formula	space group	theory	d ln μ/d ln V of the magnetic moment μ	bulk modulus (K) [GPa]
orthorhombic BaAg₂CrSe₄	I222	r²SCAN+rVV10	-0.29	37.7
monoclinic Sc₂Fe₂Ga₂C	C2/m	r²SCAN	1.21	108
tetragonal ZrTiCuAu	P4mm	r²SCAN	20.6	132
tetragonal FeNi₂Zn	I4/mmm	r²SCAN	0.46	182
orthorhombic CrAl₆	Cmcm	r²SCAN	3.52	91.2
orthorhombic CrRh₃Zn₂	Cmmm	r²SCAN	1.16	200
eta-carbide-type Zr₄Pd₂O	-	r²SCAN	5.17	156
tetragonal Mo₂MnB₂	P4/mbm	r²SCAN	1.62	274